First-principles data

Task: estimate the r²SCAN with HSE06 band edges result for interstitial hydrogen in LaZnPO (No. 129) (at the allowed chemical potentials that minimize its formation energy).
Answer: E_form (EF at midgap) 1.36 eV

Task: estimate the r²SCAN with HSE06 band edges result for an aluminum-site vacancy in AgHg₂AlS₄ (No. 121) (at the allowed chemical potentials that minimize its formation energy) (remark: further charges may be stable).
Answer: charge-state +3 formation energy (EF at the VB maximum) -0.55 eV, charge-state +2 formation energy (EF at the VB maximum) 0.27 eV, charge-state +1 formation energy (EF at the VB maximum) 0.94 eV, charge-state 0 formation energy (EF at the VB maximum) 1.94 eV, charge-state -1 formation energy (EF at the VB maximum) 2.85 eV and charge-state -2 formation energy (EF at the VB maximum) 4.23 eV

Q: What does r²SCAN+rVV10 give for Cu2VSe4 (P-42m)?
A: The net moment μ_net of the free-standing layer is 0.82 μB per formula unit, the geometric thickness of one layer (without vdW radii) is 2.73 Å, the strain ε of the layer when freed from the bulk is 0.0 %, the bulk layer spacing d is 5.31 Å and the min. interlayer contact length is 3.68 Å.

Task: estimate the RPA+ on HSE06's orbitals result for diffusion of interstitial chlorine in zinc-blende ZnTe (charge state -1) (remark: this method missed its lab check).
Answer: 3D migration barrier 1.06 eV